Q: What does r2SCAN+rVV10 give for a free-standing (101) film of 4 cation layers cut from polar orthorhombic (Pca21) HfO2 (polar axis c, with 1 × (OH⁻ added on the positive face and H⁺ added on the negative face) per 36 Å² cell) (remark: not checked against measurements)?
A: The average M–O_2c bond length on the positive polar face is 2.02 Å, the mean Bader partial charge on oxygen atoms bridging 2 cations at the face toward which the polarization points is -1.28 e, the average M–O_3c bond length on the positive polar face is 2.15 Å, the mean Bader partial charge on oxygen atoms bridging 3 cations at the face toward which the polarization points is -1.32 e, the average M–(μ_2-OH) bond length at the P+ surface is 2.20 Å and the Bader charge averaged over OH species bonded to 2 cations at the surface with positive bound charge is -0.69 e.

Q: What does r2SCAN+rVV10//rev-vdW-DF2 give for Al(CH3O)I2 on the Al-terminated (110) surface of Al3Ta (remark: the same calculation in rev-vdW-DF2 missed its lab check)?
A: The adsorption energy ΔE_ads (exothermic negative) is -3.26 eV and the ΔE_form, energy zero set by solid Al and CH4, H2O, HI and H2 gases is -4.67 eV.

Task: estimate the HSE06 on r2SCAN geometries result for the C vacancy at the Si core of the basal 30° Shockley partial in SiC (P63mc) (4H polytype, Burgers vector 1/3⟨1-100⟩, line along ⟨11-20⟩, glide plane (0001), core structure: glide set, with its core atoms paired along the line, one defect per 12.3 Å of line) (remark: not checked against measurements).
Answer: lowest-formation-energy charge state in the dislocation core, E_F at midgap 0.00 e, lowest-formation-energy charge state in the bulk crystal, E_F at midgap 2 e, (+2/+1) transition level above the bulk valence band maximum for the defect at the dislocation core 1.04 eV, (+1/0) transition level above the bulk valence band maximum for the defect at the dislocation core 1.11 eV, (0/-1) transition level above the bulk valence band maximum for the defect at the dislocation core 2.76 eV and +2/+1 charge-state transition energy in the bulk crystal, away from the dislocation, referenced to the bulk valence band edge 1.67 eV

Task: estimate the transition-state theory on r2SCAN+rVV10 result for one Ne atom in sp²-bonded amorphous phase of BN (remark: not checked against measurements; the glass is a bond-switching model; uncertain by an order of magnitude or more; a real film may be far more permeable).
Answer: log10 of the permeation coefficient in mol/(m·s·Pa) (low-pressure limit, 25 °C, median of 5 cells) -40.8, log10 of the permeation coefficient in mol/(m·s·Pa) (low-pressure limit, 200 °C, median of 5 cells) -30.9 and log10 of the permeation coefficient in mol/(m·s·Pa) (low-pressure limit, 400 °C, median of 5 cells) -25.9

Q: What does HSE06 on r2SCAN geometries give for an O atom (bonded to 2 Ga and 1 Zn; 2.91 Å from the defect) at an O vacancy holding two H (charge +2; as one H on metal and a hydroxyl; the missing O was bonded to 3 Ga; nearest metals Ga at 1.8 Å, Ga at 2.4 Å, Ga at 2.8 Å, Ga at 2.9 Å and Ga at 3.1 Å) in amorphous In-Ga-Zn oxide (In:Ga:Zn = 1:4:1) (remark: such values missed their lab check; a learned potential made the glass; the sign means little, as η is near 1)?
A: The ¹⁷O C_Q is 3.98 MHz.

Task: estimate the r2SCAN + spin-orbit coupling result for FeSi-type ReSi (r2SCAN lattice parameters and atomic positions).
Answer: ρλ at constant λ 13.9 ×10⁻¹⁶ Ω m²

Task: estimate the DD-PBE0 on r2SCAN geometries result for a single Mg impurity atom in glassy SiOₓ with x = 1.5 (E_F at midgap) (remark: not checked against measurements; the glass is a bond-switching model; no lower charge was tried).
Answer: energetically favoured charge state 0.00 e

Q: What does harmonic transition-state theory on optB88-vdW//rev-vdW-DF2 give for the reaction CNH* → NH* + C* on Si-terminated TiSi(210) (axes b < c < a) (remark: the same calculation in rev-vdW-DF2 missed its lab check on barriers)?
A: The log10(k_f/s⁻¹) at 200 °C is 0.4, the log10(k_f/s⁻¹) at 300 °C is 2.6 and the log10(k_f/s⁻¹) at 400 °C is 4.2.